Simulation summary

Within r2SCAN meta-GGA, C on Al's site next to a vacancy of O in α-Al2O3 [R-3c] (charge +3, C1 symmetry) is found to have a mean C–O distance (defect C to 3 O neighbours) of 1.292 angstrom and a net μ_spin of 0 μB.
The C–Ge complex (CSi–GeSi) in alpha-quartz silica [#154] (C1-symmetric defect with net charge +1) was studied in HSE06 at r²SCAN's lattice, where its mean C–O distance (defect C to 3 O neighbours) equals 1.275 angstrom.